Calculated properties

amorphous InGaZnO4 with a low mass density of 4.75 g cm⁻³, Ga atom (bonded to 4 O; 3.30 Å from the defect) at an O vacancy (charge 0; the missing O was bonded to 3 In; nearest metals In at 1.9 Å, In at 2.1 Å, In at 2.4 Å, Ga at 3.3 Å and Ga at 3.6 Å) / DFT (r2SCAN) (remark: not checked against measurements; a learned potential made the glass; with the core hole its sign may differ) / initial-state Ga 1s binding-energy shift (relative to its element's mean in the defect-free film): 0.01 eV / initial-state Ga 1s binding-energy shift (relative to the same atom without the defect): -0.06 eV